We ran r²SCAN+rVV10, against HSE06's band edges on Se-site As (As_Se) in orthorhombic silicon(IV) selenide [Ibam] and found that its deepest defect transition level, from the nearer of the VBM and CBM is 1.09 eV, its donor energy level below the bottom of the conduction band is 2.25 eV, its acceptor ionization energy ΔE_A from the valence band edge is 1.53 eV, its classical capture barrier is 1.43 eV and its acceptor PL peak energy is 1.26 eV.
We ran r2SCAN on Ba3 Ru8 Sc10 [P4/mmm] and found that its B_0 is 34 GPa.
We ran r²SCAN+U on Co1 La16 Ni7 O32 [P2/m] and found that its enthalpy of formation is -3.04 eV atom⁻¹.
When As2 Ca1 O8 Th1 [I-4m2] is calculated with r2SCAN, the enthalpy of formation is -2.54 eV atom⁻¹.
When C2 K1 O6 Sc1 [I-42d] is calculated with r2SCAN, the magnetization M is 0.00 μB/atom.
When As1 Nd1 O1 Zn1 [P4/nmm] (gap: HSE06, wavelength: 589, thickness: 500) is calculated with r2SCAN (remark: 4f levels left out), the computed Kane parameter E_p for the transition across the lowest direct bandgap is 0.00 eV.
We ran r2SCAN on K1 O3 Pt1 [Pn-3] and found that its enthalpy of formation is -0.99 eV atom⁻¹.
We ran r2SCAN on Mn1 Na1 O4 Y1 [Pbcm] and found that its calculated density is 4.69 g cm⁻³, its formation energy with respect to competing phases is 52 meV/atom and its cohesive energy E_c is 5.48 eV atom⁻¹.